Simulation summary

hydroxylated monoclinic HfO2(001), with 7.6 bridging OH per nm², loss peak (mostly the O-H stretch of hydrogen-bonded OH bonded to two Hf) in the infrared difference spectrum (after less before, reacting groups only, field normal to the surface, 20 cm-1 line width) of the step O-H* + HfCl4 → O-HfCl3* + HCl, 1.1 nm² cell | r2SCAN+rVV10 (remark: such values missed their lab check in r2SCAN+rVV10; the product may have lower forms) | vibrational frequency in the harmonic approximation: 3441 cm^-1
wurtzite GaN (space group #186), pair made of an Al-for-Ga substitution and H in an interstitial position, charge +1, Cs symmetry, local vibrational mode: the 6th highest of 6, in a phonon gap | r²SCAN (remark: its lab check passed, but had no case like this) | vibrational frequency in the harmonic approximation: 391 cm^-1
ordered Hf0.5Zr0.5O2 (space group #7), pair made of an O vacancy defect and H in an interstitial position, polar orthorhombic phase, Hf and Zr in alternate (001) planes, charge -2, at a 3-fold site of O, C1 symmetry, local vibrational mode: the 2nd highest of 2 | r²SCAN | vibrational frequency in the harmonic approximation: 1163 cm^-1 | wavenumber ν̃ in the harmonic approximation for ²H on the defect's H site: 831 cm^-1
Ru(0001) (clean), band of the C-C stretch of CH bonded to two C and Ru (the 2nd highest in wavenumber of 4 such; one mode per cell) at the reacting site after the step aniline → NHPh* + H* (aniline dissociates at a bond to H), 1.0 nm² cell | GGA-PBEsol (remark: such values missed their lab check in r2SCAN+rVV10; the product may have lower forms) | vibrational frequency in the harmonic approximation: 1349 cm^-1
NH2/NH-terminated β-Si3N4(0001) (6.0 NH2 nm⁻², 6.0 NH nm⁻²), band of the symmetric N-H stretch of hydrogen-bonded NH2 bonded to Si (the lower in wavenumber of 2 such; 2 modes per cell) at the reacting site after the step N-MoF5* + N2H4 → N-MoF4(NHNH2)* + HF (earlier: MoF6 binds at N-H and loses F as HF; one surface proton had also moved), 1.5 nm² cell | rev-vdW-DF2 (remark: such values missed their lab check in r2SCAN+rVV10; the product may have lower forms) | intensity-weighted ⟨ν̃_harm⟩: 3356 cm^-1
H/Si(001)-(2×1), band of the bend of GeH bonded to B, Ge and two Si (2 modes per cell) at the reacting site after the step BH3(g) + H* → BH2* + H2(g) (at a surface Ge atom next to Ge), 2.4 nm² cell | GGA-PBEsol (remark: the product may have lower forms) | intensity-weighted ⟨ν̃_harm⟩: 521 cm^-1
gaseous S(O)H2, name: dihydridooxosulfur | ωB97X-D3(BJ) | harmonic vibrational frequency of mode 1 of 6 (ascending order): 1017 cm^-1 | harmonic vibrational frequency of mode 2 of 6 (ascending order): 1085 cm^-1 | harmonic vibrational frequency of mode 3 of 6 (ascending order): 1145 cm^-1 | harmonic vibrational frequency of mode 4 of 6 (ascending order): 1271 cm^-1 | harmonic vibrational frequency of mode 5 of 6 (ascending order): 2465 cm^-1 | harmonic vibrational frequency of mode 6 of 6 (ascending order): 2469 cm^-1
α-cristobalite SiO2(101) surface with 4.9 NH2/nm², band of the N-H stretch of weakly hydrogen-bonded NH2 bonded to Hf and Si (one mode per cell) at the reacting site after the step N-H* + Hf(NEtMe)4 → N-Hf(NEtMe)3* + HNEtMe, 1.6 nm² cell | GGA-PBEsol (remark: such values missed their lab check in r2SCAN+rVV10; one of several forms of this termination; the product may have lower forms) | vibrational frequency in the harmonic approximation: 3085 cm^-1
gaseous MoOCl⁺, triplet, cation of: chlorooxomolybdenum | ωB97X-D3(BJ) | harmonic vibrational frequency of mode 1 of 3 (ascending order): 164 cm^-1 | harmonic vibrational frequency of mode 2 of 3 (ascending order): 480 cm^-1 | harmonic vibrational frequency of mode 3 of 3 (ascending order): 1168 cm^-1
Ge(100)-(2×1), with one H on each dimer atom, band of the symmetric C-H stretch of CH3 bonded to N (mixed with the C-H stretch of CH2 bonded to C and N; the higher in wavenumber of 2 such; one mode per cell) at the reacting site after the step Ge-H* + Hf(NEtMe)4 → Ge-Hf(NEtMe)3* + HNEtMe, 1.3 nm² cell | GGA-PBEsol (remark: the product may have lower forms) | vibrational frequency in the harmonic approximation: 2872 cm^-1
HfSiO4 (space group #141), antisite Si on the Hf sublattice, charge 0, Cs symmetry, local vibrational mode: the 3rd highest of 4, mostly of atoms other than the defect's Si, in a phonon gap | r²SCAN (remark: its lab check passed, but had no case like this; the structure may be metastable in r2SCAN) | vibrational frequency in the harmonic approximation: 784 cm^-1 | harmonic wavenumber after ¹⁶O → ¹⁸O isotopic substitution of one oxygen atom 1.79 Å from the defect's silicon: 769 cm^-1
hydroxylated α-Al2O3(0001) with a bridging OH density of 15.3 nm⁻², band of the O-H stretch of hydrogen-bonded OH bonded to two Al (the 2nd highest in wavenumber of 3 such; 3 modes per cell) at the reacting site after the step O-H* + MoF6 → O-MoF5* + HF, 1.4 nm² cell | rev-vdW-DF2 (remark: such values missed their lab check in r2SCAN+rVV10; the product may have lower forms) | intensity-weighted ⟨ν̃_harm⟩: 3626 cm^-1
gaseous SiHBrI⁻, singlet, anion of: bromoiodosilyl radical | ωB97X-D3(BJ) | harmonic vibrational frequency of mode 1 of 6 (ascending order): 84 cm^-1 | harmonic vibrational frequency of mode 2 of 6 (ascending order): 288 cm^-1 | harmonic vibrational frequency of mode 3 of 6 (ascending order): 328 cm^-1 | harmonic vibrational frequency of mode 4 of 6 (ascending order): 696 cm^-1 | harmonic vibrational frequency of mode 5 of 6 (ascending order): 740 cm^-1 | harmonic vibrational frequency of mode 6 of 6 (ascending order): 2020 cm^-1
MgO (space group #225), pair made of a B-for-Mg substitution and H in an interstitial position, charge 0, C3v symmetry, local vibrational mode: the highest of 4, mainly a stretch of B-H | r²SCAN | vibrational frequency in the harmonic approximation: 3052 cm^-1 | wavenumber ν̃ in the harmonic approximation for ²H on the defect's H site: 2244 cm^-1 | harmonic local-mode frequency with boron-10 substituted for the defect's boron-11 atom: 3064 cm^-1
gaseous MgHCl, name: chlorohydridomagnesium | ωB97X-D3(BJ) | harmonic vibrational frequency of mode 1 of 4 (ascending order): 319 cm^-1 | harmonic vibrational frequency of mode 2 of 4 (ascending order): 321 cm^-1 | harmonic vibrational frequency of mode 3 of 4 (ascending order): 486 cm^-1 | harmonic vibrational frequency of mode 4 of 4 (ascending order): 1692 cm^-1
gaseous MoO2Cl⁻, triplet, anion of: chlorodioxomolybdenum | ωB97X-D3(BJ) (remark: a ground state's spin is unsure) | harmonic vibrational frequency of mode 1 of 6 (ascending order): 120 cm^-1 | harmonic vibrational frequency of mode 2 of 6 (ascending order): 143 cm^-1 | harmonic vibrational frequency of mode 3 of 6 (ascending order): 261 cm^-1 | harmonic vibrational frequency of mode 4 of 6 (ascending order): 373 cm^-1 | harmonic vibrational frequency of mode 5 of 6 (ascending order): 909 cm^-1 | harmonic vibrational frequency of mode 6 of 6 (ascending order): 982 cm^-1